Computed values

| Formula | Case | Method | Remark | Result |
|---|---|---|---|---|
| amorphous SiO2 with 4.1 F per nm² | surface Si atom (bonded to 3 O and F, and to O of the adsorbate; 1.3 Å below the adsorbate-free surface's top heavy atom) beside intact adsorbed Hf(MeCp)2Me(OMe), coverage 0.69 per nm² | PBEsol ΔSCF on r2SCAN+rVV10 geometries | its lab check passed, but had no case like this; one small patch, and a learned potential made the glass; the surface is metastable, as it has a lower form; partly dissociated, with a bond stretched by over 18% | Si 2p3/2 binding energy (referenced to the vacuum level of the adsorbate-free surface, calibrated to one measured line) 109.05 eV; Si 2p3/2 core-level shift with respect to the substrate line -0.20 eV |
| bare β-Si3N4(0001) | surface Si atom (bonded to 3 N, and to N of the adsorbate; 0.3 Å below the adsorbate-free surface's top heavy atom; one of 2 alike) beside intact adsorbed SiH(NMe2)3, coverage 0.67 per nm² | PBEsol ΔSCF on r2SCAN+rVV10 geometries | its lab check passed, but had no case like this; the surface is metastable, as it has a lower form; at best metastable, as a reacted form is lower | Si 2p3/2 binding energy (referenced to the vacuum level of the adsorbate-free surface, calibrated to one measured line) 106.79 eV; Si 2p3/2 core-level shift with respect to the substrate line 0.06 eV |
| bare CoSi2(111), ending in a Si-Co-Si trilayer | surface Si atom (bonded to 4 Co and 3 Si, and to Mo of the adsorbate; 1.5 Å below the adsorbate-free surface's top heavy atom) beside reacted MoOCl4 (split into Cl2MoO (on Co and Si), Cl (on Si) and Cl (on Co and Si)), coverage 0.91 per nm² | PBEsol ΔSCF on r2SCAN+rVV10 geometries | its lab check passed, but had no case like this; other products may be lower | Si 2p3/2 binding energy (referenced to the Fermi level, calibrated to one measured line) 99.66 eV; Si 2p3/2 core-level shift with respect to the substrate line 0.08 eV |